[RPBE+D4] diffusion of the Si vacancy along the coincidence interface of tetragonal MoSi2(110) with two sheets of graphene, matched at 4:13 surface cells, rotated by 13.9°, graphene strained by 2.1% and 1.8% (remark: the same calculation in r2SCAN missed its lab check; an idealized interface): defect segregation energy with respect to bulk MoSi2 (negative = bound) = -1.70 eV
[ωB97M-V//ωB97X-D3(BJ)] the gas-phase oxidative addition Ir(hfac)(CO)2 + CH3OH → IrH(CH3O)(hfac)(CO)2, hfac: hexafluoroacetylacetonate (remark: this method missed its lab check on transition metals' reaction enthalpies): enthalpy of reaction at 298 K = 26.0 kJ mol⁻¹, Gibbs free energy of reaction at 100 °C and 1 bar = 90.4 kJ mol⁻¹, Gibbs free energy of reaction at 200 °C and 1 bar = 108.1 kJ mol⁻¹, Gibbs free energy of reaction at 300 °C and 1 bar = 125.7 kJ mol⁻¹, Gibbs free energy of reaction at 400 °C and 1 bar = 143.2 kJ mol⁻¹
[rev-vdW-DF2] extra H atom on CoSi(100) (Co/Si termination) at a pre-existing H coverage of 10.2 nm⁻², 1.56 nm² cell: Bader charge on the adsorbate (net) = -0.13 e, Δφ on adsorption = -0.04 eV, highest harmonic vibrational frequency of the adsorbate = 1944 1/cm
[B3LYP-D4/C-PCM] the aqueous cleavage of the Si-O bond of SiF3-OSi(OH)3 (a cluster model of SiO2) by HF, no further explicit waters, etchant at 1 mol/L, associative path (remark: this method missed its lab check): free energy rise between the two structures that determine the ωB97M-V barrier (25 °C) = 111.4 kJ mol⁻¹
[DFT-r2SCAN] amorphous In-Ga-Zn-O (In:Ga:Zn = 3:1:2), O atom (bonded to 3 In and 1 Zn; 3.02 Å from the defect) at an O vacancy (charge 0; the missing O was bonded to 4 In; nearest metals In at 2.0 Å, In at 2.1 Å, In at 2.2 Å, In at 2.6 Å and Ga at 3.5 Å) (remark: such values missed their lab check; a learned potential made the glass; includes a lasting rearrangement of the glass; the sign means little, as η is near 1): C_Q (e²qQ/h) of ¹⁷O = 2.61 MHz, EFG asymmetry parameter η = 0.92
[DFT-HSE06] diamond cubic Si, Au–Cr defect pair (Au_{Si}–Cr_{i}), charge -1, spin 2, about Cs symmetry, nucleus: Cr with 9 Si at 2.48 to 2.80 Å and 1 Au at 2.59 Å, part of the defect and with the most spin (remark: not checked against measurements; sensitive to the k-mesh; rough, as it's sensitive to the k-mesh; the sign means little, as η is near 1): nuclear quadrupole coupling e²qQ/h of ⁵³Cr = -9.53 MHz, EFG asymmetry parameter η = 0.99
[r2SCAN+rVV10 on r2SCAN geometries] a-HfO2 dosed with 7.5 HCl per nm², starting from the bare surface, recoil ejection of H2O from the surface, kick along the outward normal to the group H2O as a whole, which has no covalent bonds to the surface and whose O lies 0.14 Å below the highest atom, 1.19 nm² cell at 0 K (remark: not checked against measurements; a learned potential made the glass): frozen-fragment dissociation energy for loss of neutral H2O = 0.77 eV
[PBE0-D3(BJ)/SMD//B3LYP-D4] the aqueous cleavage of the Si-N bond of SiF2-NH in the ring SiF2NH(SiH2NH)3 (a cluster model of silicon nitride) by HF2⁻, 3 further explicit waters, etchant at 1 mol/L, associative path (remark: this method missed its lab check): ΔG(separated reactants → reactant complex) at 25 °C = 16.8 kJ mol⁻¹, ΔG‡(TS1) vs. separated reactants (Si–F formation, 25 °C) = 38.4 kJ mol⁻¹, free energy of intermediate 1 (adduct) at 25 °C with respect to the separated reactants = 9.4 kJ mol⁻¹, free energy at 25 °C of the second activated complex (2 hydrogen transfers) relative to the sum of the individual reactant free energies = 23.6 kJ mol⁻¹, free energy of intermediate 2 (an adduct) with respect to the isolated reactants at 25 °C = 5.0 kJ mol⁻¹, ΔG(INT3, adduct) vs. separated reactants at 25 °C = 6.2 kJ mol⁻¹
[r2SCAN ΔSCF on r2SCAN+rVV10 geometries] dimerized Ge(100) (2×1) with a monolayer of H, one on each dimer atom, F atom (bonded to Ge of the surface; F-surface Ge 1.80 Å) of reacted XeF2 (split into Xe (with no bond to the surface) and 2 × F (on Ge)), coverage 0.78 per nm² (remark: its lab check passed, but had no case like this; other products may be lower): F 1s core-level binding energy (CLBE, from the surface's pre-adsorption vacuum level, aligned to one measured peak) = 688.60 eV
[DFT-r2SCAN] Mo in Im-3m, ordered alloy with Pd substituting for 1 of 16 Mo atoms, neutral Mo15Pd cell of symmetry Pm-3m, in tension along [100], other stresses relaxed: ΔV/V0 at 12.5% tensile strain = 4.1 %, ΔV/V0 at 15% tensile strain = 4.3 %
[harmonic transition-state theory on RPBE//rev-vdW-DF2] the reaction SiI2CH2CHCH2* → CH2CHCH2* + SiI2* on Co/Si-terminated CoSi2(110) (remark: no saddle, and the path may rise further): log10 k_fwd (s⁻¹) at 200 °C = 4.8, log10 k_fwd (s⁻¹) at 300 °C = 6.4, log10 k_fwd (s⁻¹) at 400 °C = 7.6
[HSE06 on r2SCAN geometries] a-In-Ga-O (cation ratio In:Ga = 1:1), In atom (bonded to 6 O; 2.34 Å from the defect) at an O vacancy (charge 0; the missing O was bonded to 1 In and 2 Ga; nearest metals Ga at 1.5 Å, Ga at 1.7 Å, In at 2.3 Å, In at 3.5 Å and In at 3.6 Å) (remark: such values missed their lab check, which had only other elements; a learned potential made the glass): quadrupole coupling constant C_Q of ¹¹⁵In = 347 MHz